Calculated properties

We ran r2SCAN+rVV10 shifted to the HSE06 gap on trigonal Cl<sub>6</sub>NpPbTl (No. 163) and found that its refractive index n (λ → ∞) is 1.80, its optical permittivity ε<sub>opt</sub> is 3.26, its n at 589 nm is 1.84, its long-wavelength Δn is 0.066, its Δn at 589 nm is 0.074 and its Abbe coefficient is 32.
We ran r2SCAN shifted to the HSE06 gap on Cs3TiF8 (Cmcm) and found that its refractive index n (λ → ∞) is 1.50, its optical permittivity ε<sub>opt</sub> is 2.26, its n at 589 nm is 1.52, its long-wavelength Δn is 0.090, its Δn at 589 nm is 0.105 and its Abbe coefficient is 44.
When monoclinic BiF<sub>7</sub>Si (No. 4) is calculated with r2SCAN shifted to the HSE06 gap + spin-orbit coupling, the refractive index n (λ → ∞) is 1.57, the optical permittivity ε<sub>opt</sub> is 2.48, the n at 589 nm is 1.59, the long-wavelength Δn is 0.020, the Δn at 589 nm is 0.021 and the Abbe coefficient is 47.
We ran r2SCAN shifted to the HSE06 gap on monoclinic MoO<sub>6</sub>Tm<sub>2</sub> (No. 15) and found that its refractive index n (λ → ∞) is 2.14, its optical permittivity ε<sub>opt</sub> is 4.59, its n at 589 nm is 2.21, its long-wavelength Δn is 0.109, its Δn at 589 nm is 0.124 and its Abbe coefficient is 24.